Calculated properties

At the r2SCAN+rVV10 level, CsLiZn₁₂Al₂ (P3̄m1) (remark: with most of the surface rearranged) shows a Wulff shape elongation of 1.03, a degree of flatness of the equilibrium particle shape of 1, a percentage of total facet area from the dominant form in the equilibrium morphology of 41 %, a surface energy weighted by Wulff facet area fractions of 0.76 J/m2, an E_f of a 5 nm nanoparticle of 0.077 eV/atom and a degree of sphericity of the equilibrium crystal habit of 0.94. At the r²SCAN level, Bi5Ge2O12 (C2/m) shows a Wulff shape elongation of 1.11, a degree of flatness of the equilibrium particle shape of 1.23, a percentage of total facet area from the dominant form in the equilibrium morphology of 27 %, a surface energy weighted by Wulff facet area fractions of 0.41 J/m2, an E_f of a 5 nm nanoparticle of -1.337 eV/atom and a degree of sphericity of the equilibrium crystal habit of 0.90. At the r2SCAN+U+rVV10 level, Sr2Ti6O13 (C2/m) shows a Wulff shape elongation of 1.02, a degree of flatness of the equilibrium particle shape of 1.24, a percentage of total facet area from the dominant form in the equilibrium morphology of 21 %, a surface energy weighted by Wulff facet area fractions of 1.16 J/m2, an E_f of a 5 nm nanoparticle of -3.218 eV/atom and a degree of sphericity of the equilibrium crystal habit of 0.91. At the r²SCAN level, CsMg₂(BF₄)₅ (C2/m) shows a Wulff shape elongation of 1.85, a degree of flatness of the equilibrium particle shape of 2.22, a percentage of total facet area from the dominant form in the equilibrium morphology of 51 %, a surface energy weighted by Wulff facet area fractions of 0.15 J/m2, an E_f of a 5 nm nanoparticle of -3.258 eV/atom and a degree of sphericity of the equilibrium crystal habit of 0.69. According to r2SCAN+rVV10, CoTa₂F₁₂·2H₂O (P1̄) has a Wulff shape elongation of 1.24, a degree of flatness of the equilibrium particle shape of 1.65, a percentage of total facet area from the dominant form in the equilibrium morphology of 39 %, a surface energy weighted by Wulff facet area fractions of 0.21 J/m2, an E_f of a 5 nm nanoparticle of -2.635 eV/atom and a degree of sphericity of the equilibrium crystal habit of 0.85. According to r2SCAN+rVV10, W2N3 (P63/mmc) has a Wulff shape elongation of 1, a degree of flatness of the equilibrium particle shape of 5.77, a percentage of total facet area from the dominant form in the equilibrium morphology of 73 %, a surface energy weighted by Wulff facet area fractions of 0.63 J/m2, an E_f of a 5 nm nanoparticle of -0.151 eV/atom and a degree of sphericity of the equilibrium crystal habit of 0.59. At the r2SCAN+rVV10 level, Hg3TeSe2 (Cc) shows a Wulff shape elongation of 1.04, a degree of flatness of the equilibrium particle shape of 1.01, a percentage of total facet area from the dominant form in the equilibrium morphology of 29 %, a surface energy weighted by Wulff facet area fractions of 0.29 J/m2, an E_f of a 5 nm nanoparticle of -0.129 eV/atom and a degree of sphericity of the equilibrium crystal habit of 0.91. According to r²SCAN, Ti₄CuO₂ (Cmcm) has a Wulff shape elongation of 1.05, a degree of flatness of the equilibrium particle shape of 1.04, a percentage of total facet area from the dominant form in the equilibrium morphology of 31 %, a surface energy weighted by Wulff facet area fractions of 1.87 J/m2, an E_f of a 5 nm nanoparticle of -1.482 eV/atom and a degree of sphericity of the equilibrium crystal habit of 0.94.